metal–ferroelectric–metal stack (P4mm PbZr₀.₅Ti₀.₅O₃ (001) film, CoAl (001) electrodes with Co termination, short-circuited), 16 cation planes thick, ending in (Zr,Ti)O2 below and PbO above, ordered alloy, CsCl-type CoAl strained to fit the film, abrupt single-domain model, polarized away from the top interface, planes counted from the interface that the polarization points away from
functional: r²SCAN+rVV10
remark: not checked against measurements
layer-resolved out-of-plane cation–anion polar shift (cation layer 1): 0.42 Å
layer-resolved out-of-plane cation–anion polar shift (cation layer 2): 0.27 Å
layer-resolved out-of-plane cation–anion polar shift (cation layer 3): 0.41 Å
layer-resolved out-of-plane cation–anion polar shift (cation layer 4): 0.31 Å
layer-resolved out-of-plane cation–anion polar shift (cation layer 5): 0.41 Å
layer-resolved out-of-plane cation–anion polar shift (cation layer 6): 0.31 Å

metal-ferroelectric-metal stack of (001)-oriented P4mm PbZr₀.₅Ti₀.₅O₃ and Rh(001) electrodes at zero bias, 17 cation planes thick, ending in (Zr,Ti)O2, ordered alloy, fcc Rh strained to fit the film, abrupt single-domain model, planes counted from the interface that the polarization points away from
functional: r²SCAN+rVV10
remark: not checked against measurements; the electrode is strained by up to 6.0%
layer-resolved out-of-plane cation–anion polar shift (cation layer 1): 0.30 Å
layer-resolved out-of-plane cation–anion polar shift (cation layer 2): 0.41 Å
layer-resolved out-of-plane cation–anion polar shift (cation layer 3): 0.33 Å
layer-resolved out-of-plane cation–anion polar shift (cation layer 4): 0.43 Å
layer-resolved out-of-plane cation–anion polar shift (cation layer 5): 0.33 Å
layer-resolved out-of-plane cation–anion polar shift (cation layer 6): 0.43 Å

shorted Al₀.₈₆Sc₀.₁₄N thin-film capacitor (wurtzite structure, (0001) orientation) with MoN(0001) electrodes terminated by molybdenum, thickness 8 cation planes, zigzag-chain ordered alloy (minority cation), NiAs-type MoN electrodes strained to the film's lattice, abrupt monodomain model, planes counted from the electrode P points away from
functional: r²SCAN+rVV10
remark: not checked against measurements
layer-resolved out-of-plane cation–anion polar shift (cation layer 1): 0.58 Å
layer-resolved out-of-plane cation–anion polar shift (cation layer 2): 0.56 Å
layer-resolved out-of-plane cation–anion polar shift (cation layer 3): 0.57 Å
layer-resolved out-of-plane cation–anion polar shift (cation layer 4): 0.57 Å
layer-resolved out-of-plane cation–anion polar shift (cation layer 5): 0.57 Å
layer-resolved out-of-plane cation–anion polar shift (cation layer 6): 0.57 Å

shorted capacitor of wurtzite Al0.67Sc0.33N (0001) on Pt(111) and under W-ended WN(0001), 8 cation planes thick, ordered alloy with zigzag chains of the rarer cation, fcc Pt and NiAs-type WN strained to fit the film, abrupt single-domain model, polarized away from the top interface, planes counted from the interface that the polarization points away from
functional: r²SCAN+rVV10
remark: not checked against measurements
layer-resolved out-of-plane cation–anion polar shift (cation layer 1): 0.60 Å
layer-resolved out-of-plane cation–anion polar shift (cation layer 2): 0.53 Å
layer-resolved out-of-plane cation–anion polar shift (cation layer 3): 0.54 Å
layer-resolved out-of-plane cation–anion polar shift (cation layer 4): 0.55 Å
layer-resolved out-of-plane cation–anion polar shift (cation layer 5): 0.55 Å
layer-resolved out-of-plane cation–anion polar shift (cation layer 6): 0.54 Å

a shorted capacitor of polar (Pca21) Hf0.5Zr0.5O2 (111) between Pt(111) electrodes, 6 cation planes thick, ordered alloy, fcc Pt strained to fit the film, abrupt single-domain model, polarization counted from cubic fluorite, with 1 O added for each outermost cation at its top interface, polarized away from the top interface, planes counted from the interface that the polarization points away from
functional: r²SCAN+rVV10
remark: not checked against measurements; an electrode reconstructed
layer-resolved out-of-plane cation–anion polar shift (cation layer 1): 0.11 Å
layer-resolved out-of-plane cation–anion polar shift (cation layer 2): 0.14 Å
layer-resolved out-of-plane cation–anion polar shift (cation layer 3): 0.14 Å
layer-resolved out-of-plane cation–anion polar shift (cation layer 4): 0.14 Å
layer-resolved out-of-plane cation–anion polar shift (cation layer 5): 0.14 Å
layer-resolved out-of-plane cation–anion polar shift (cation layer 6): 0.20 Å

shorted thin-film capacitor of wurtzite-structured Al₀.₆₇Sc₀.₃₃N(0001) with Ti-terminated TiN(111) as top and bottom electrodes, 8 cation planes thick, ordered alloy with zigzag chains of the rarer cation, rock-salt TiN strained to fit the film, abrupt single-domain model, with W in place of the metal of the electrode's first plane at its top interface, polarized toward the top interface, planes counted from the interface that the polarization points away from
functional: r²SCAN+rVV10
remark: not checked against measurements; the electrode is strained by up to 5.6%; an electrode reconstructed
layer-resolved out-of-plane cation–anion polar shift (cation layer 1): 0.63 Å
layer-resolved out-of-plane cation–anion polar shift (cation layer 2): 0.52 Å
layer-resolved out-of-plane cation–anion polar shift (cation layer 3): 0.52 Å
layer-resolved out-of-plane cation–anion polar shift (cation layer 4): 0.53 Å
layer-resolved out-of-plane cation–anion polar shift (cation layer 5): 0.53 Å
layer-resolved out-of-plane cation–anion polar shift (cation layer 6): 0.53 Å